{"formula": "H atom adsorbed on Ru(0001) at a Si precoverage of 15.7 nm⁻²", "case": "1.59 nm² cell", "xc": "RPBE//rev-vdW-DF2", "remark": "the same calculation in rev-vdW-DF2 missed its lab check on clean surfaces; the search may have missed a lower arrangement of the layer", "reaction energy of formation from gaseous H2 [eV]": -0.30}